First-principles data

| compound | symmetry | system | theory | result |
|---|---|---|---|---|
| Co1 Ni2 Si3 V3 | P3m1 | (11-20) facet, 3.7 Å slab | DFT-PBEsol | N(E) within ~0.2 eV of EF 0.971 states/eV per atom; spin polarization ratio near the Fermi energy 13.50 %; maximum spin magnetic moment on a single atom 1.288 Bohr magnetons |
| Au1 Cs2 O4 Pd1 | Amm2 | (010) facet, 13.0 Å slab | r2SCAN+D3(BJ) | N(E) within ~0.2 eV of EF 0.727 states/eV per atom |